Simulation summary

According to DFT (r2SCAN), Na4 P2 Ra1 (R-3m, No. 166) has an E_form of -0.6 eV per atom. At the DFT (PBEsol) level, Lu1 Sb1 Te1 Y1 (C2/m, No. 12) shows a longitudinal wave speed c_L in a polycrystal of 3.884 km s⁻¹, a shear sound speed (polycrystalline) of 2.185 km s⁻¹ and a Debye temperature derived from elastic moduli of 239.5 K. At the HSEsol level, Rh5CuAl4 (P4/mmm) shows a density of electronic states g(E) within roughly 0.2 eV on either side of the Fermi level of 0.195 states/eV per atom. According to optPBE-vdW, B1 In1 Ti3 (Pm-3m, No. 221) has a Poisson's ratio (Hill) of 0.208, a longitudinal wave speed c_L in a polycrystal of 6.647 km s⁻¹, a shear sound speed (polycrystalline) of 4.034 km s⁻¹ and a Debye temperature derived from elastic moduli of 522.8 K. According to OFR2, Au1 C2 S1 Ta4 (P-6m2, No. 187) (remark: doubtful: it includes the strain energy of another functional's geometry) has an E_form of -0.7 eV per atom. At the vdW-DF-cx level, Ge2 Si5 Sn1 (P3m1, No. 156) shows a density of electronic states g(E) within roughly 0.2 eV on either side of the Fermi level of 0.143 states/eV per atom. At the DFT (PBEsol) level, TiAuZnAl (Pmmm) (remark: without LO-TO splitting) shows an ω_max(Γ) of 335 cm^-1. At the HSE06+D3 level, Bi4Sb2S3 (P-3m1) (+2.25% biaxial strain in the (0001) plane, other dimensions held) shows a calculated band gap of 0.7 eV. According to DFT (LDA), Lu1 O3 Y1 (P21/m, No. 11) (remark: doubtful) has a m_h* (harmonic average over directions) of 1.470 m_0. According to MS-PBEl, Br2 O2 Pb4 S1 (C2/m, No. 12) has an E_form of -0.9 eV per atom. At the AIREBO (force field) level, C (Fd-3m, No. 227) (+1.2% uniaxial strain along [111]) shows a strain-induced change in total energy of 3.559 meV per atom and a longitudinal stress in uniaxial tension (+) or compression (−) of 16.58 GPa. According to MACE-MPA-0 (machine-learned potential), O6 Pb1 Pd1 Pt2 (Cmmm, No. 65) has a G_VRH of 50.29 GPa, a Young's modulus (Voigt–Reuss–Hill average) of 136.2 GPa, a Poisson's ratio (Hill) of 0.354, a longitudinal wave speed c_L in a polycrystal of 4.641 km s⁻¹, a shear sound speed (polycrystalline) of 2.208 km s⁻¹ and a Debye temperature derived from elastic moduli of 315.5 K. At the PET-MAD-S 1.6+D3(BJ) (machine-learned potential) level, Li3 Na1 Se2 (P-4m2, No. 115) shows a V/N of 19 Å³ per atom. At the PET-OMat-S+D3(BJ) (machine-learned potential) level, Cd4 S3 Se2 Zn1 (Imm2, No. 44) shows a lowest optical phonon frequency at Γ (imaginary shown as negative) of 31.59 cm^-1, a κ_l,avg (300 K) of 4.019 W/m·K and a directionally averaged lattice thermal conductivity at 300 K without isotope scattering of 4.090 W/m·K. At the DFT (PBEsol) level, C2 K2 Mg1 O6 (R-3m, No. 166) shows an E_form of -2.0 eV per atom. At the DFT (r2SCAN) level, ZrCo3Al2 (P4/mmm) shows a cell parameter a of 2.861 Å, a c lattice constant of 9.346 Å, a ρ of 6.989 g cm⁻³, a mean nearest-neighbour distance of 2.505 Å and a mean interatomic distance between zirconium and its 8 nearest neighbouring atoms of 2.741 Å. According to PET-MAD-S 1.6 (machine-learned potential), As1 Zr2 (P-62m, No. 189) has an E_form of -1.0 eV per atom. At the PBEsol+D3(BJ) level, P (R-3m) (at 4 GPa) shows a calculated band gap of 0.0 eV. As measured, P (black phosphorus, orthorhombic, Cmce) at ambient pressure has a band gap of 0.34 eV (direct, bulk, approximate). According to DFT (PBEsol), Al1 Hg2 K1 S4 (I222, No. 23) (at 0.5 GPa) has a static dielectric constant ε_0 of 11. At the vdW-DF3-opt2 level, Ir1 Pt1 Rh1 Ti1 (Pmmm, No. 47) shows an E_form of -0.8 eV per atom. At the DFT (r2SCAN) level, Au1 Ni1 Sn2 (P-3m1, No. 164) shows an electrical resistivity at 300 K of 11 μΩ cm. According to DFT (PBEsol), O4 Si1 Ti1 (P63mc, No. 186) has a static dielectric constant ε_0 of 5. When Ti0.5Si0.5O2 (alloy) is measured, the static permittivity is 23 (sol-gel film calcined at 600 C, 0.5 kHz to 13 MHz, approximate). At the DFT (LDA) level, Cd4 Mg1 Se1 Te4 (Imm2, No. 44) shows a m_h* (harmonic average over directions) of 0.182 m_0. At the vdW-DF-C09 level, MgPd2In3 (P6/mmm) shows a V/N of 21 Å³ per atom.